{"formula": "a bilayer of GaSe-type Ga2SeTe (Te-Ga-Ga-Se from the bottom) on GaSe-type Ga2SeTe (Se-Ga-Ga-Te from the bottom) sliding from AbbA BccB to AbbA CaaC stacking", "case": "sites lettered from the bottom, anions in capitals", "xc": "r2SCAN+rVV10", "remark": "this method missed its lab check", "Frenkel–Kontorova width of a shear-type domain wall [nm]": 4.36}
{"formula": "2L GaTe with parallel GaSe-type layers, sliding AbbA BccB → AbbA CaaC", "case": "sites lettered from the bottom, anions in capitals", "xc": "r2SCAN+rVV10", "remark": "this method missed its lab check", "Frenkel–Kontorova width of a shear-type domain wall [nm]": 4.35}
{"formula": "R-type (parallel) bilayer GaS sliding from the AbbA BccB state to the AbbA CaaC state", "case": "at -2% biaxial strain, sites lettered from the bottom, anions in capitals", "xc": "rev-vdW-DF2", "remark": "the same calculation in r2SCAN+rVV10 missed its lab check", "Frenkel–Kontorova width of a shear-type domain wall [nm]": 4.58}
{"formula": "MoSi2N4 homobilayer, layers parallel, sliding from AbBcBbA BcCaCcB into AbBcBbA CaAbAaC stacking", "case": "at +2% biaxial strain, sites lettered from the bottom, anions in capitals", "xc": "r2SCAN+rVV10", "remark": "this method missed its lab check", "Frenkel–Kontorova width of a shear-type domain wall [nm]": 6.67}